First-principles data

According to HSE06@PBE, ZnS (space group P63mc) has a calculated energy band gap of 3.42 eV. Experiment gives ZnS (phase not stated) a band gap of 3.7 eV (bulk).
According to DFT-r2SCAN, Ti6Co3Al7 (space group Pmm2) (under an applied pressure of 15 GPa) has a mean density of states in a window of roughly ±0.4 eV centred on EF of 0.715 states/eV per atom, a spin polarization around the Fermi energy of -0.49 % and a maximum atom-resolved spin moment of 0.886 μ_B.
According to HSE06@PBE, InGa2P3 (space group P3m1) (under an applied pressure of 8 GPa) has a calculated energy band gap of 1.91 eV.
According to PW91, a sheet of PbCrTe3 has an E_vac − EF of 4.93 eV.
At the MACE-MPA-0 (machine-learned potential) level, YLiOSe (space group P3m1) shows a ΔEf of -2.21 eV/atom.
At the DFT-PBEsol level, V (space group Im-3m) shows a calculated density of 6.533 g/cc, a mean nearest-neighbour (NN) spacing of 2.562 Å, a cell parameter a of 2.959 Å and a mean distance d_avg of the 8 nearest atoms from the V site of 2.562 Å. In the lab, V (Im-3m) shows a density of 6110 kg/m³ (bcc, 292 K) and a = 3.039 Å (bcc, 298 K).
According to DFT-r2SCAN, VTaSe4 (space group P-6m2) (-1% biaxial strain in the (0001) plane) has a mean density of states in a window of roughly ±0.2 eV centred on EF of 0.414 states/eV per atom, a spin polarization around the Fermi energy of 5.11 % and a maximum atom-resolved spin moment of 1.123 μ_B.
According to GFN1-xTB (tight binding), GaAl4P5 (space group I-4m2) (under biaxial strain of +1% in the (001) plane, other dimensions fixed) has a strain energy per atom of 1.977 meV/atom and a direction-averaged in-plane stress σip (positive for tension) of 1.453 GPa.